Calculated properties

We ran transition-state theory on r2SCAN+rVV10 on AsH3 adsorbed on OH-terminated amorphous HfO₂ (6.7 OH nm⁻²) (1.19 nm² periodic slab model) (remark: not checked against measurements; one patch of a glass that a learned potential made) and found that its molecular desorption activation energy from the local Arrhenius slope at 250 °C is 0.42 eV, its log10 of the frequency factor for molecular desorption in s⁻¹ at 250 °C is 14.7, its log10[k_des,mol (s⁻¹)] at 150 °C is 9.7, its log10[k_des,mol (s⁻¹)] at 250 °C is 10.7, its log10[k_des,mol (s⁻¹)] at 350 °C is 11.3 and its log10[k_des,mol (s⁻¹)] at 450 °C is 11.8.
When wurtzite Al₀.₈₃Sc₀.₁₇N containing 12.5 at.% lanthanum relative to total cations (zero external stress, random alloy modelled by one Al₃₄Sc₈La₆N₄₈ SQS) is calculated with DFT-PBEsol (remark: not checked against measurements), the a lattice parameter is 3.300 angstrom and the unit-cell parameter c is 5.118 angstrom.
We ran r2SCAN+rVV10 on a C atom (bonded to 3 H and C) of intact adsorbed BuOH on clean Ru(0001) (coverage 0.99 × 10¹⁴ cm⁻²) and found that its C-H bond length (min) is 1.09 angstrom, its maximum C–H bond length is 1.10 angstrom, its d(C–C) is 1.52 angstrom and its Δz above the uppermost heavy atom of the adsorbate-free surface is 3.4 angstrom.
When N in an interstitial position (Nᵢ) in rhombohedral perovskite AlLaO₃ (in the lowest-energy configuration along its migration path) is calculated with DFT-PBEsol (remark: rough, as the host's stress is far from linear; a rival form or path lies close; not checked against measurements), the algebraically smallest eigenvalue of Pij, the elastic dipole tensor, in the -1 charge state with EF at the valence-band edge (positive if the crystal expands) is 7.6 eV, the second-largest principal value of the elastic dipole tensor Pij at q = -1 with the Fermi level at the valence band edge (positive sign for expansion) is 17.3 eV and the largest principal value of the elastic dipole tensor in charge state -1 with the Fermi level at the VBM (positive for lattice expansion) is 30.4 eV.
When ReTi [#221] (monocrystalline, zero surface specularity, mean over crystallographic orientations) is calculated with r2SCAN + a Boltzmann size-effect model (remark: not checked against measurements; its bulk resistivity comes from a calculation that missed its lab check), the resistivity at 295 K for a film thickness of 5 nm is 12.6 uOhm cm, the resistivity at 295 K for a film thickness of 10 nm is 9.67 uOhm cm, the resistivity at 295 K for a film thickness of 20 nm is 8.07 uOhm cm and the resistivity at 295 K for a film thickness of 50 nm is 7.12 uOhm cm.
We ran DFT-r2SCAN on Ti on Si's site in β-Si3N4 [P63/m] (remark: this charge state isn't settled) and found that its Bader charge on Ti for defect charge state q = -2 is 1.70 e.
We ran ωB97M-V//ωB97X-D3(BJ) on the gas-phase dissociation SiHMe⁻ → SiMe⁻ + H (remark: not checked against measurements) and found that its dissociation energy at 0 K is 3.16 eV.
When an O atom (bonded to 3 In and 1 Zn at 2.00 to 2.49 Å) in amorphous In-Ga-Zn-O (In:Ga:Zn = 10:1:1) (melt-quench model no. 1, without defects) is calculated with r2SCAN with semicore states (remark: such values missed their lab check; a learned potential made the glass), the electric quadrupole coupling constant C_Q of the O-17 nucleus is 1.77 MHz.
We ran ωB97M-V/SMD//B3LYP-D4 on the aqueous cleavage of the Si-Si bond of Si(SiH3)(CH3)(OH)-SiH3 (a cluster model of silicon with carbon) by HF (3 further explicit waters, etchant at 1 mol/L, associative path) (remark: this method missed its lab check; the change with temperature is unreliable) and found that its maximum Gibbs energy rise from the reactants or any minimum to a later transition state at 80 °C is 93.0 kJ/mol and its log10 of the Eyring rate constant per bond (s⁻¹) at 80 °C and 1 M etchant is -0.9.
When the dissociation of gas-phase CuCl⁺ into Cu⁺ and Cl is calculated with ωB97M-V//ωB97X-D3(BJ) (remark: not checked against measurements), the dissociation energy at 0 K is 1.45 eV.
When the gas-phase reaction CH3C(O)OH + Si(OCH3)(OSiH3)3 → CH3OH + Si(OSiH3)3(OC(O)(CH3)) (second reactant: a molecular model of a methoxy group; surface modeled: silica) is calculated with PBE0-D3(BJ)//ωB97X-D3(BJ) (remark: not checked against measurements), the activation enthalpy at 298 K relative to the separated reactants on the singlet surface is 16.9 kJ/mol.
When wurtzite-type AlN with scandium on 33.3% of the cation sites, segregated to every second (0001) plane (Al₃₂Sc₁₆N₄₈ supercell, cell shape and volume relaxed to zero stress) is calculated with DFT-HSE06, the a lattice parameter is 3.253 angstrom and the unit-cell parameter c is 5.066 angstrom.
When the reaction of MoO₂Br₂ gas with 3 H₂ gas to form solid molybdenum, 2 HBr(g) and 2 H₂O(g) is calculated with r2SCAN+rVV10//rev-vdW-DF2 (remark: this method missed its lab check, putting depositions too far uphill), the electronic energy of reaction is 0.46 eV, the thermodynamic driving force as ΔG of reaction at 200 °C, each gas at 1 bar is 0.65 eV, the thermodynamic driving force as ΔG of reaction at 300 °C, each gas at 1 bar is 0.61 eV and the thermodynamic driving force as ΔG of reaction at 400 °C, each gas at 1 bar is 0.59 eV.
When the Li–W pair (neutral atoms, isolated) (lowest state found, referenced to the free atoms) is calculated with scalar-relativistic PBE0 (remark: not checked against measurements; lacks spin-orbit coupling, which matters here), the interaction energy ΔE_int at 0.7 Å is 123.0 eV, the interaction energy ΔE_int at 0.8 Å is 75.81 eV, the interaction energy ΔE_int at 0.9 Å is 47.35 eV, the interaction energy ΔE_int at 1 Å is 29.84 eV, the interaction energy ΔE_int at 1.1 Å is 19.10 eV and the interaction energy ΔE_int at 1.2 Å is 12.58 eV.
We ran DFT-r2SCAN on Chevrel-phase Mo₃S₄ (cell and coordinates from the r²SCAN meta-GGA) and found that its vF (Fermi-surface average) is 2.02 ×10⁵ m/s.
When the gas-phase dissociative ionization e⁻ + B(vinyl) → B + C2H3⁺ + 2 e⁻ is calculated with PBE0-D3(BJ)//ωB97X-D3(BJ) (remark: not checked against measurements), the reaction threshold energy from thermochemistry at 0 K is 12.91 eV.